Computed values

formula	system	theory	remark	result
the reaction MoCl4* → MoCl3* + Cl* on Mo(110) precovered with 7.1 CH3 per nm²	1.12 nm² cell	harmonic transition-state theory on r2SCAN+rVV10//rev-vdW-DF2	the same calculation in rev-vdW-DF2 missed its lab check on clean surfaces' barriers; may be too fast, as any rise to the separated fragments isn't counted	log10(kf/s⁻¹) at 200 °C 5.6; log10(kf/s⁻¹) at 300 °C 6.9; log10(kf/s⁻¹) at 400 °C 7.7; log₁₀ of the reaction probability per gas-surface collision at 300 °C, without blocking by the layer 0.0
*SiI₂CH₂CHCH₂ → *SiICH₂CHCH₂ + *I on CoSi₂(111) (Si-terminated)	-	harmonic transition-state theory on optB88-vdW//rev-vdW-DF2	the same calculation in rev-vdW-DF2 missed its lab check on barriers	log10(kf/s⁻¹) at 200 °C 10.7; log10(kf/s⁻¹) at 300 °C 11.1; log10(kf/s⁻¹) at 400 °C 11.3; log10 of the reverse reaction rate per site in s⁻¹ at unit coverages and 300 °C 8.5
C₂H₄* → 2 CH₂* on Ir(211)	-	harmonic transition-state theory on RPBE//rev-vdW-DF2	-	log10(kf/s⁻¹) at 200 °C 2.5; log10(kf/s⁻¹) at 300 °C 4.4; log10(kf/s⁻¹) at 400 °C 5.7; log10 of the reverse reaction rate per site in s⁻¹ at unit coverages and 300 °C 1.4; log10 of the fraction of gas-phase collisions with the surface that lead to reaction at 300 °C -1.0
reaction Ru(CH2C(CH)CH2)(cymene)* → Ru(cymene)* + CH2C(CH)CH2* on Ru(0001)	cymene: p-cymene	harmonic transition-state theory on rev-vdW-DF2	this method missed its lab check on barriers	log10(kf/s⁻¹) at 200 °C 8.9; log10(kf/s⁻¹) at 300 °C 9.6; log10(kf/s⁻¹) at 400 °C 10.1; log10 of the reverse reaction rate per site in s⁻¹ at unit coverages and 300 °C 10.0